Computed values

r2SCAN ΔSCF on r2SCAN+rVV10 geometries predicts that a surface Ti atom (bonded to 7 Si, and to N of the adsorbate; 0.3 Å above the adsorbate-free surface's top heavy atom) beside intact adsorbed W(NtBu)2(NMe2)2 on clean C54-TiSi<sub>2</sub>(001) (adsorbate coverage of 0.64 per nm²) (remark: its lab check passed, but had no case like this; the thin slab distorts; the surface is metastable, as it has a lower form; partly dissociated, with a bond stretched by over 18%; a bond of the surface opens) has a Ti 2p3/2 BE shift from the substrate signal of 0.80 eV, an initial-state Ti 2p3/2 chemical shift referenced to the substrate signal of 0.91 eV and a final-state contribution to the Ti 2p3/2 core-level shift relative to the substrate peak of -0.11 eV. r2SCAN ΔSCF on r2SCAN+rVV10 geometries gives a Ti atom (in C8H25N4Ti; bonded to 4 N, and to O of the surface) of reacted Ti(NMe2)4 (turned into C8H25N4Ti (with H from the slab, on O)) on hydroxylated anatase TiO<sub>2</sub>(001) surface (4.7 terminal OH/nm²) (adsorbate coverage of 0.78 per nm²) (remark: its lab check passed, but had no case like this; the real surface's full reconstruction is left out; other products may be lower; less sure for a transition metal in a compound) a Ti 2p3/2 BE shift from the substrate signal of -1.71 eV, an initial-state Ti 2p3/2 chemical shift referenced to the substrate signal of -1.67 eV and a final-state contribution to the Ti 2p3/2 core-level shift relative to the substrate peak of -0.04 eV. r2SCAN ΔSCF on r2SCAN+rVV10 geometries predicts that a surface Ti atom (bonded to 5 N, and to Cl of the adsorbate; 0.1 Å below the adsorbate-free surface's top heavy atom; one of 3 alike) beside reacted SiMeCl3 (split into CH3Cl2Si (on Ti) and Cl (on Ti)) on bare TiN(100) (coverage 0.86 per nm²) (remark: its lab check passed, but had no case like this; other products may be lower) has a Ti 2p3/2 BE shift from the substrate signal of 0.24 eV, an initial-state Ti 2p3/2 chemical shift referenced to the substrate signal of 0.36 eV and a final-state contribution to the Ti 2p3/2 core-level shift relative to the substrate peak of -0.12 eV.